Simulation summary

DFT-r2SCAN gives a Ga atom occupying a Si lattice site (Ga_Si) in Ti₂SiGe (space group #47) (substituted fraction x = 1/8) a density of electronic states g(E) within roughly 0.4 eV on either side of the Fermi level of 0.569 states/eV per atom.